| compound | symmetry | case | functional | remark | result |
|---|---|---|---|---|---|
| C1 O1 Ru2 | R3m | - | r²SCAN | doubtful: the gap is so narrow that the bands may be inverted | reciprocal of the direction-averaged inverse hole effective mass 0.787 m_0 |
| Mn3 O4 Zn1 | P4̄3m | - | LDA | not the ground state | mean atomic volume 12 A^3/atom |
| Hf1 Mo1 Nb2 | P4/mmm | +1.5% shear strain between [001] and [100] | PBEsol | without LO-TO splitting | highest Γ-point phonon frequency 230 cm-1 |
| Ga1 La1 Se2 | Pmn2₁ | - | r²SCAN | - | E_f -1.6 eV/atom |
| I6 Mg1 Th1 | P3̄1m | - | r2SCAN+D3(BJ) | - | unit-cell parameter a 7.381 angstrom; c-axis length 7.339 angstrom; ρ 4.881 g/cm^3; avg. NN distance r_NN 2.964 angstrom; I–neighbour distance averaged over the 2 closest atoms 3.010 angstrom |
| Cu2 Ni1 Sn2 | P6̄m2 | - | PBEsol | - | compression modulus 120 GPa |
| CdZnSSe | P3m1 | - | Stillinger-Weber (force field) | - | mean atomic volume 24 A^3/atom |
| O2 Sc1 Sn1 | R3̄m | - | SevenNet-0 (machine-learned potential) | - | compression modulus 79 GPa |